Crystal  Space group  Case  Functional  Remark  Result
Cr3Si-type Mo3Si  -  Cd substitutional on Si, Cd doping level: 12.5%  HSE06  -  density of states within about 0.4 eV of the Fermi level 0.386 states/eV per atom
HfZr7C4N  #160  -  BEEF-vdW  doubtful: the average over energy may be far from the value at the Fermi level itself, and can even change the other way  density of states within about 0.4 eV of the Fermi level 0.393 states/eV per atom
Ti3InN  #65  neutral N self-interstitial, cell size N_atoms = 30  r2SCAN+SOC  -  density of states within about 0.4 eV of the Fermi level 0.628 states/eV per atom
Sc4GeSe3  #139  -  mBEEF  -  density of states within about 0.4 eV of the Fermi level 0.408 states/eV per atom
Ba2Zn3In2  #12  neutral missing Ba atom, cell size N_atoms = 28  LDA  -  density of states within about 0.4 eV of the Fermi level 0.647 states/eV per atom
AuBi2F12  #2  -  rev-vdW-DF2  -  density of states within about 0.4 eV of the Fermi level 0.213 states/eV per atom
Ti3TaAl2C2  P3m1  B substituting for C (next to 6 Ti), 25% B  PBEsol  -  density of states within about 0.4 eV of the Fermi level 0.481 states/eV per atom
CeC3O6H3  #160  neutral H self-interstitial, cell size N_atoms = 26  PBEsol  -  density of states within about 0.4 eV of the Fermi level 0.645 states/eV per atom; spin polarisation near the Fermi level 62.03 %; net spin moment of the cell 1 μB; largest spin moment on one atom 0.506 μB